DFT results

Crystal  Space group  Case  Method  Remark  Result
NiCo4Ge  No. 187  at 2.5 gigapascals  GGA-PBEsol  -  density of states within about 0.2 eV of the Fermi energy 1.313 states/eV per atom; spin polarisation in the vicinity of the Fermi level -60.37 %; maximum local spin moment 1.474 μB
V2S5  No. 139  -  GGA-PBEsol  -  density of states within about 0.2 eV of the Fermi energy 0.670 states/eV per atom
gamma-AlTi  -  -  SCAN  doubtful: differences from other cells or methods may come from unequal k-meshes, smearings or other settings  frequency of the lowest Γ-point optical mode (negative values denote imaginary frequencies) 280.4 cm^-1
AlGa2BN4  No. 8  at 4.5 gigapascals  HSE  -  calculated E_gap 3.03 eV
Li6CTe  No. 187  -  PET-OMat-S (machine-learned potential)  -  formation energy per atom -0.13 eV/atom
NiCo4Si10  No. 12  -1.6% [001] uniaxial strain  GGA-PBE  -  maximum distance from Si to its first-shell neighbors 2.707 Å; average transverse strain 0.599 %
LuLa3O6  No. 6  -  r²SCAN  -  mean distance d_avg of the 4 nearest atoms from the Lu site 2.192 Å
Ti3WC4  No. 166  biaxially strained by +0.8% in the (10-10) plane  GFN1-xTB (tight binding)  -  E_strained − E_unstrained 2.039 meV atom⁻¹; average in-plane stress (tensile positive) 3.963 GPa
B2NP  No. 160  biaxially strained by -0.8% in the (0001) plane  GGA-PBEsol  -  mean atomic volume 8.6 Å³/atom
ordered Zr0.25Ti0.75S2  No. 21  -  GFN1-xTB (tight binding)  without LO-TO splitting  maximum zone-center phonon frequency (no LO-TO splitting) 408 cm^-1
ordered W0.5Mo0.5  No. 67  at 6 gigapascals  GGA-PBEsol  -  lattice constant a 3.122 Å; unit-cell parameter b 4.419 Å; length of lattice vector c 8.844 Å; density 15.23 g cm⁻³; mean nearest-neighbor separation 2.699 Å; smallest first-neighbour distance of tungsten 2.705 Å
ordered Hg0.5Zn0.5Se  No. 156  +1.2% [1-100] uniaxial strain  PET-OMat-S (machine-learned potential)  -  mean atomic volume 27.2 Å³/atom